DFT results

Formula, Space group, System, Method, Remark, Highest-frequency Γ mode without LO–TO splitting [cm-1]
ScZr2MgN, P4/mmm, -, DFT-LDA, without LO-TO splitting, 552
AgSn2, Fm-3m, +0.8% (111) biaxial strain, hybrid DFT (HSE06), without LO-TO splitting, 119
Ga5AlN6, Cmmm, +2% biaxial strain in the (001) plane, DFT (r2SCAN), without LO-TO splitting, 653
AlIn3P3Sb, R3m, -, PET-OMAD-S (machine-learned potential), without LO-TO splitting, 372
AlMgRu, Pmmm, -, hybrid DFT (HSE06), without LO-TO splitting, 400
As2CsMg4P, P4/mmm, P = 3 GPa, DFT (PBEsol), without LO-TO splitting, 333
Al4GaPt, P4/mmm, -, HSE12s, without LO-TO splitting, 327
CaCs2F2H2, I4/mmm, -, DFT (PBEsol), without LO-TO splitting, 915
PbHgSeTe, P-6m2, -, r2SCAN+rVV10, without LO-TO splitting, 154
C5H3ClN2O2, P1, P = 2 GPa, r2SCAN+D3(BJ), without LO-TO splitting, 3236
NbRu2Al, Fm-3m, +1.6% uniaxial strain along [001], DFT (r2SCAN), without LO-TO splitting, 307
CaRh2SnTl, I4mm, P = 5 GPa, SevenNet-0 (machine-learned potential), doubtful: it relaxed to a cell whose proportions differ from the given one's by over 8%; without LO-TO splitting, 230
AgCdNaS4Si, I-4, -, hybrid DFT (HSE06), without LO-TO splitting, 525
NaSbSe2, R-3m, +1.5% (11-20) biaxial strain, DFT (PBEsol), without LO-TO splitting, 187
N2S6V, R3, "ε_biax = +2.25% in the (0001) plane, all other strains zero", rVV10, without LO-TO splitting, 675
MnP-type vanadium monosulfide, -, -, DFT (PBEsol), without LO-TO splitting, 412
ordered Hg0.5Zn0.5Se, P3m1, -, Stillinger-Weber (force field), without LO-TO splitting, 321
Cu2Rb2SeTe, P-6m2, -, PET-MAD-S 1.6 (machine-learned potential), without LO-TO splitting, 207
AlLuZn, Imma, -, DFT (PBEsol), without LO-TO splitting, 377
SnGeSi6, Pm, +1.5% shear strain between [100] and [001], DFT (r2SCAN), without LO-TO splitting, 499
AgBiBr6Na2, R3, -, PET-MAD-S 1.6 (machine-learned potential), without LO-TO splitting, 161
Sr2TeI2, P-3m1, -1% biaxial strain in the (0001) plane, vdW-DF-cx, without LO-TO splitting, 159
Lu2BiAsO8, C2, +2.4% biaxial strain in the (001) plane, DFT (PBEsol), "doubtful: the cells may differ in a second way, such as a distortion that only some of them made, so their differences needn't come from the stated change; without LO-TO splitting", 758
GaHRbSb, P3m1, -, r2SCAN+D3(BJ), without LO-TO splitting, 1631